Calculated properties

crystal; symmetry; case; method; result
intermetallic CaMgAu2In2; P-3m1, No. 164; with the lattice vectors of SrMgAu2In2; r2SCAN; "nearest-neighbor distance averaged over all atoms 2.915 Å; average distance from the Ca site to its 14 nearest neighbors 3.560 Å"
RaSrMgMoO6; F-43m; on the lattice of BaSrMgMoO6; r2SCAN; "nearest-neighbor distance averaged over all atoms 2.118 Å; average distance from the Ra site to its 12 nearest neighbors 2.830 Å"
indium aluminum oxide (InAlO3); R-3, No. 148; with the lattice vectors of GaAlO3; r2SCAN; "nearest-neighbor distance averaged over all atoms 1.841 Å; average distance from the In site to its 6 nearest neighbors 2.097 Å"
SnHg2TeSSe; P2_1, No. 4; -; PBEsol; "nearest-neighbor distance averaged over all atoms 2.590 Å; lattice parameter a 6.746 Å; b-axis length 6.637 Å; c-axis lattice parameter 8.588 Å; lattice angle β of the conventional cell 109.8 deg; average distance from the Sn site to its 4 nearest neighbors 2.891 Å"
AgPO3; C2/m, No. 12; with the lattice vectors of AgAsO3; r2SCAN; "nearest-neighbor distance averaged over all atoms 1.881 Å; average distance from the P site to its 6 nearest neighbors 1.795 Å"
GeSe2; Pa-3, No. 205; with the lattice vectors of PbSe2; r2SCAN; "nearest-neighbor distance averaged over all atoms 2.622 Å; average distance from the Ge site to its 6 nearest neighbors 3.082 Å"
Ga4NP2As; Pmm2, No. 25; with the lattice vectors of Ga4NP2Sb; r2SCAN; "nearest-neighbor distance averaged over all atoms 2.300 Å; average distance from the As site to its 4 nearest neighbors 2.439 Å"
intermetallic Ti6Nb4CoPd; I4/mmm, No. 139; +1.5% (110) biaxial strain, out-of-plane dimension fixed; PBEsol; "nearest-neighbor distance averaged over all atoms 2.746 Å; shortest Pd–neighbor distance in the first coordination shell 2.694 Å; longest Pd–neighbour distance in the first coordination sphere 2.694 Å"
cadmium oxide (CdO); R3m, No. 160; uniaxial strain ∥ [0001]: +2%, transverse dimensions constant; r2SCAN; "nearest-neighbor distance averaged over all atoms 2.208 Å; shortest Cd–neighbor distance in the first coordination shell 2.207 Å; longest Cd–neighbour distance in the first coordination sphere 2.223 Å"
intermetallic Mg2HgPb; Fm-3m, No. 225; with the lattice vectors of Mg2HgGe; r2SCAN; "nearest-neighbor distance averaged over all atoms 2.954 Å; average distance from the Pb site to its 8 nearest neighbors 2.954 Å"
Rb2La2SSe3; P3m1; on the lattice of Cs2La2SSe3; r2SCAN; "nearest-neighbor distance averaged over all atoms 3.168 Å; average distance from the Rb site to its 6 nearest neighbors 3.598 Å"
Ga3P2As; C222, No. 21; with the lattice vectors of In3P2As; r2SCAN; "nearest-neighbor distance averaged over all atoms 2.574 Å; average distance from the Ga site to its 4 nearest neighbors 2.587 Å"
vanadium zinc nitride (V2ZnN); R-3m, No. 166; with the lattice vectors of Ti2ZnN; r2SCAN; "nearest-neighbor distance averaged over all atoms 2.230 Å; average distance from the V site to its 3 nearest neighbors 2.019 Å"
intermetallic ZrRh2Zn; Fm-3m, No. 225; with the lattice vectors of TiRh2Zn; r2SCAN; "nearest-neighbor distance averaged over all atoms 2.618 Å; average distance from the Zr site to its 8 nearest neighbors 2.618 Å"
niobium sulfide (NbS); P-6m2, No. 187; +2% (10-10) biaxial strain, out-of-plane dimension fixed; r2SCAN; "nearest-neighbor distance averaged over all atoms 2.555 Å; shortest S–neighbor distance in the first coordination shell 2.555 Å; longest S–neighbour distance in the first coordination sphere 2.565 Å"
KRb3Ag4Se4; I4mm; +1.8% shear strain between [001] and [110]; HSE06; "nearest-neighbor distance averaged over all atoms 3.011 Å; shortest K–neighbor distance in the first coordination shell 3.380 Å; longest K–neighbour distance in the first coordination sphere 3.453 Å"
Ca2ZrMnO6; Fm-3m; on the lattice of Sr2ZrMnO6; HSE06; "nearest-neighbor distance averaged over all atoms 2.084 Å; average distance from the Ca site to its 12 nearest neighbors 2.791 Å"
MgCdO2; R-3m; +2.4% biaxial strain in the (0001) plane, other dimensions held; r2SCAN; "nearest-neighbor distance averaged over all atoms 2.230 Å; shortest Cd–neighbor distance in the first coordination shell 2.373 Å; longest Cd–neighbour distance in the first coordination sphere 2.373 Å"
CsRbTeF6; P3, No. 143; +1% (0001) biaxial strain, out-of-plane dimension fixed; r2SCAN; "nearest-neighbor distance averaged over all atoms 2.250 Å; shortest Te–neighbor distance in the first coordination shell 1.972 Å; longest Te–neighbour distance in the first coordination sphere 2.166 Å"
lead silicide (PbSi2); P2/m, No. 10; with the lattice vectors of SnSi2; r2SCAN; "nearest-neighbor distance averaged over all atoms 2.425 Å; average distance from the Pb site to its 4 nearest neighbors 2.658 Å"
rhombohedral graphite (C); R-3m; +3.38% shear strain between [1-100] and [11-20]; r²SCAN+rVV10; "nearest-neighbor distance averaged over all atoms 1.403 Å; shortest C–neighbor distance in the first coordination shell 1.403 Å; longest C–neighbour distance in the first coordination sphere 1.433 Å"
Hg5ZnSe2Te4; P3m1, No. 156; with the lattice vectors of Cd5ZnSe2Te4; r2SCAN; "nearest-neighbor distance averaged over all atoms 2.701 Å; average distance from the Hg site to its 4 nearest neighbors 2.763 Å"
intermetallic Ni7Cu; Fm-3m, No. 225; with the lattice vectors of Pd7Cu; r2SCAN; "nearest-neighbor distance averaged over all atoms 2.740 Å; average distance from the Ni site to its 12 nearest neighbors 2.740 Å"
Pb4CdS3Se2; I4mm, No. 107; +2.25% (110) biaxial strain, out-of-plane dimension fixed; HSE06; "nearest-neighbor distance averaged over all atoms 2.782 Å; shortest Se–neighbor distance in the first coordination shell 2.779 Å; longest Se–neighbour distance in the first coordination sphere 3.502 Å"
Si3C2Ge; I-4m2, No. 119; +3% (100) biaxial strain, out-of-plane dimension fixed; r2SCAN; "nearest-neighbor distance averaged over all atoms 2.031 Å; shortest Ge–neighbor distance in the first coordination shell 2.336 Å; longest Ge–neighbour distance in the first coordination sphere 2.352 Å"
gallium aluminum arsenide (Ga3Al5As8); R3m, No. 160; with the lattice vectors of Ga3Al5P8; r2SCAN; "nearest-neighbor distance averaged over all atoms 2.368 Å; average distance from the As site to its 4 nearest neighbors 2.368 Å"
CdAlSbSe; R3m; -3.6% biaxial strain in the (0001) plane, other dimensions held; r2SCAN; "nearest-neighbor distance averaged over all atoms 2.504 Å; shortest Se–neighbor distance in the first coordination shell 2.392 Å; longest Se–neighbour distance in the first coordination sphere 2.644 Å"
intermetallic Mo8NbW; P-1, No. 2; with the lattice vectors of Mo8CrW; r2SCAN; "nearest-neighbor distance averaged over all atoms 2.692 Å; average distance from the Nb site to its 8 nearest neighbors 2.719 Å"
strontium copper zinc oxide (Sr2CuZnO4); P4/mmm, No. 123; with the lattice vectors of Ba2CuZnO4; r2SCAN; "nearest-neighbor distance averaged over all atoms 2.045 Å; average distance from the Sr site to its 8 nearest neighbors 2.789 Å"
Hg3SSe2; Imm2; on the lattice of Cd3SSe2; r2SCAN; "nearest-neighbor distance averaged over all atoms 2.582 Å; average distance from the Hg site to its 4 nearest neighbors 2.620 Å"
intermetallic NbNi; P2_1/m, No. 11; with the lattice vectors of MoNi; PBEsol; "nearest-neighbor distance averaged over all atoms 2.496 Å; average distance from the Nb site to its 14 nearest neighbors 2.753 Å"
intermetallic HfRhNiCu; Pmmm, No. 47; +1.6% (001) biaxial strain, out-of-plane dimension fixed; r2SCAN; "nearest-neighbor distance averaged over all atoms 2.690 Å; shortest Cu–neighbor distance in the first coordination shell 2.690 Å; longest Cu–neighbour distance in the first coordination sphere 2.793 Å"